Simulation summary

crystal; case; theory; remark; Rh 3d5/2 binding energy (referenced to the Fermi level, calibrated to one measured line) [eV]; Rh 3d5/2 BE shift from the substrate signal [eV]; Rh 3d5/2 BE shift from the substrate line (initial-state part only) [eV]; final-state component of the Rh 3d5/2 CLS (referenced to the substrate line) [eV]
uncovered (111) face of rhodium; "surface Rh atom (bonded to 9 Rh, and to C and Al of the adsorbate; 0.2 Å above the adsorbate-free surface's top heavy atom) beside reacted AlHMe2 (split into C2H6Al (on Rh) and H (on Rh)), adsorbed at a surface density of 1.01 × 10¹⁴ per cm²"; r²SCAN ΔSCF on r²SCAN+rVV10 geometries; "its lab check passed, but had no case like this; other products may be lower"; 307.22; 0.00; -0.31; 0.31